| Formula | Theory | Remark | Result |
|---|---|---|---|
| SiC(110) (F$\bar{4}$3m)/SrTiO$_{3}$(110) | r²SCAN+rVV10 | - | work of separation 2.33 J/m²; shortest distance across 1.70 Å; interface dipole 2.13 eV |
| crystalline Ta$_{3}$Ir–amorphous ZrO$_{2}$ interface, with 7 O/nm² at the interface | r²SCAN with HSE06 band edges | a learned potential made the glass; doubtful | hole barrier 3.691 eV |
| HfSi in contact with Si(100), with interfacial Au | DFT-r2SCAN | - | interface energy 1.58 J/m² |
| B(01$\bar{1}$2)/HfO$_{2}$(001) (Pbca) heterostructure | r²SCAN+rVV10 with HSE06 band edges | - | valence offset (film less substrate) 3.69 eV; conduction offset (film less substrate) -0.27 eV |
| P-4m2 Si3Ge(112) [diamond structure (110)] on Pnma GdGaO3(001) | r²SCAN+rVV10 with HSE06 band edges | 4f levels left out | valence offset (film less substrate) 4.16 eV; conduction offset (film less substrate) -0.84 eV |
| Sb$_{2}$TeSe$_{2}$(0001)/cubic C(110) heterostructure | r²SCAN+rVV10 with HSE06 band edges | - | valence offset (film less substrate) 1.12 eV; conduction offset (film less substrate) -3.68 eV |
| monolayer MoSe2 on Pd(110) | r²SCAN+rVV10 | - | unrelaxed work of separation 1.414 J/m²; spacing 2.235 Å; work function of the contact 4.820 eV; change of vacuum level on adding the sheet -0.086 eV |
| CoSi(100)/CoO(100) | r²SCAN+rVV10 | this method failed a lab check: work of separation | work of separation 2.45 J/m² |